{"formula": "Pca2₁ Hf0.5Zr0.5O2 with 6.25% Ce on the cation sites", "case": "(001) film, εxx = εyy = -1%, single SQS cell (Hf15Zr15Ce2O64)", "xc": "DFT-r2SCAN", "remark": "not checked against measurements", "average clamped static dielectric constant": 23.9, "film k value (static, out-of-plane, fixed strain)": 25.6, "⟨ε∞⟩": 5.02, "long-axis (a) static dielectric constant, strain-clamped": 20.8, "static dielectric tensor component ε22 at constant strain": 25.3, "static dielectric constant along the polar c axis at fixed strain": 25.6}
{"formula": "HfO2 with the monoclinic P21/c structure and 6.25% cationic substitution by Ti", "case": "lattice-matched to the polar phase's (001) plane under -3% biaxial strain, own minimum-energy orientation, cation disorder from a single Hf30Ti2O64 SQS", "xc": "DFT-PBEsol", "remark": "not checked against measurements", "average clamped static dielectric constant": 18.2, "ε⊥ at constant strain (long axis ∥ film normal, twofold axis in the film plane)": 15.5, "⟨ε∞⟩": 5.15, "lowest principal static κ at fixed strain": 15.0, "middle eigenvalue of the static dielectric tensor at fixed strain": 19.2, "largest eigenvalue of the static dielectric tensor at fixed strain": 20.4}
{"formula": "rutile-based superlattice of TiO2 and SnO2 layered parallel to the (110) plane", "case": "3 and 1 cation planes in turn, stress-free, space group P1, the ideal rutile cell's axes a ≤ b, single domain at 0 K and fixed strain", "xc": "r²SCAN+rVV10 with PBEsol's Born charges and ε∞", "remark": "this method missed its lab check; the rutile cell can't hold a distortion that may lower it; the cell is polar, so this may be a frozen ferroelectric's response; undoped rutile TiO2 comes out much too soft", "⟨εs⟩": 218, "static dielectric constant along the stacking direction": 43.8, "εa(0)": 45.3, "b-axis static k value": 43.8, "static dielectric constant along c": 570}
{"formula": "Mo-substituted orthorhombic Pca2_1 ZrO2 (Mo on 12.5% of cation sites) compensated by vacancies on 6.25% of cation sites", "case": "fully relaxed, single Zr26Mo4O64 SQS", "xc": "DFT-PBEsol", "average clamped static dielectric constant": 32.0, "long-axis (a) static dielectric constant, strain-clamped": 24.3, "static dielectric tensor component ε22 at constant strain": 33.7, "static dielectric constant along the polar c axis at fixed strain": 38.0}
{"formula": "gadolinium and cerium co-doped monoclinic Hf0.5Zr0.5O2 (P21/c) on 6.25% and 3.12% of cation sites respectively, with 1.56% of O sites vacant for charge compensation", "case": "fully relaxed, single Zr15Hf14Gd2CeO63 SQS", "xc": "r²SCAN+rVV10", "average clamped static dielectric constant": 18.8, "lowest principal static κ at fixed strain": 15.9, "middle eigenvalue of the static dielectric tensor at fixed strain": 19.4, "largest eigenvalue of the static dielectric tensor at fixed strain": 21.1}
{"formula": "polar orthorhombic (Pca21) HfO2 with Y on 12.5% of the cation sites and Nb on 12.5% of the cation sites", "case": "stress-free, one quasi-random Hf24Y4Nb4O64 cell", "xc": "DFT-r2SCAN", "average clamped static dielectric constant": 24.7, "long-axis (a) static dielectric constant, strain-clamped": 21.2, "static dielectric tensor component ε22 at constant strain": 27.0, "static dielectric constant along the polar c axis at fixed strain": 25.9}
{"formula": "Ruddlesden-Popper Sr3Ti2O7 with 1 La for Sr and 1 Al for Ti in 2 formula units", "case": "lowest arrangement found, stress-free, space group Pm, the ideal Ruddlesden-Popper cell's axes a ≤ b, single domain at 0 K and fixed strain", "xc": "DFT-PBEsol", "remark": "the same calculation in r2SCAN+rVV10 missed its lab check; functionals disagree on whether it's polar; the cell is polar, so this may be a frozen ferroelectric's response", "⟨εs⟩": 60.3, "εa(0)": 74.8, "b-axis static k value": 74.8, "static dielectric constant along c": 31.4}
{"formula": "tetragonal (P42/nmc) ZrO2 with Gd on 3.12% of the cation sites and Ta on 3.12% of the cation sites", "case": "stress-free, one quasi-random Zr30GdTaO64 cell", "xc": "DFT-PBEsol", "remark": "the same calculation in r2SCAN+rVV10 missed its lab check; functionals disagree widely", "average clamped static dielectric constant": 59.5, "lowest principal static κ at fixed strain": 20.6, "middle eigenvalue of the static dielectric tensor at fixed strain": 75.1, "largest eigenvalue of the static dielectric tensor at fixed strain": 82.7}
{"formula": "vacancy-compensated Ba-doped Pca2₁ HfO2, Ba on 6.25% of cation sites and vacancies on 3.12% of O sites", "case": "(001) film, εxx = εyy = +2%, single SQS cell (Hf30Ba2O62)", "xc": "DFT (LDA)", "remark": "not checked against measurements", "average clamped static dielectric constant": 24.1, "film k value (static, out-of-plane, fixed strain)": 24.6, "⟨ε∞⟩": 5.09, "long-axis (a) static dielectric constant, strain-clamped": 22.2, "static dielectric tensor component ε22 at constant strain": 25.4, "static dielectric constant along the polar c axis at fixed strain": 24.6}
{"formula": "polar orthorhombic (Pca21) HfO2 with La on 6.25% of the cation sites and Nb on 6.25% of the cation sites", "case": "(001) film at -2% biaxial strain, one quasi-random Hf28La2Nb2O64 cell", "xc": "r²SCAN+rVV10", "remark": "not checked against measurements", "average clamped static dielectric constant": 21.9, "film k value (static, out-of-plane, fixed strain)": 23.3, "⟨ε∞⟩": 4.86, "long-axis (a) static dielectric constant, strain-clamped": 19.3, "static dielectric tensor component ε22 at constant strain": 23.2, "static dielectric constant along the polar c axis at fixed strain": 23.3}
{"formula": "P21/c monoclinic phase of ZrO2 with In dopants on 3.12% of cation sites and Ta co-dopants on 3.12%", "case": "fully relaxed, single Zr30InTaO64 SQS", "xc": "DFT-PBEsol", "average clamped static dielectric constant": 20.8, "lowest principal static κ at fixed strain": 17.0, "middle eigenvalue of the static dielectric tensor at fixed strain": 21.7, "largest eigenvalue of the static dielectric tensor at fixed strain": 23.7}
{"formula": "tetragonal (P42/nmc) HfO2 with Y on 12.5% of the cation sites and compensating vacancies on 3.12% of the O sites, with the dopants clustered on neighbouring sites", "case": "stress-free, Hf28Y4O62 cell", "xc": "DFT (LDA)", "remark": "the same calculation in r2SCAN+rVV10 missed its lab check; the cell is held, and may deform if free; linear only in small fields; functionals disagree widely", "average clamped static dielectric constant": 65.1, "lowest principal static κ at fixed strain": 21.0, "middle eigenvalue of the static dielectric tensor at fixed strain": 42.5, "largest eigenvalue of the static dielectric tensor at fixed strain": 131.8}